Computed values

Within r2SCAN, CuAsN2 (Fdd2) (atomic ordering with I-4 symmetry) is found to have a median energy of the optical transitions of 3.785 eV and an energy relative to the I-42d order of 0.000 meV/atom.
YSc2Sb3 (I4/mmm) was studied in PBEsol, where its volume equals 26 Å³ per atom.
MgNiC2O6 (R-3) was studied in HSE06, where its net moment equals 0.2 μB per atom.
Within r²SCAN+D3(BJ), SnPt2Se6 (C2/m) is found to have an energy of formation of -0.5 eV per atom.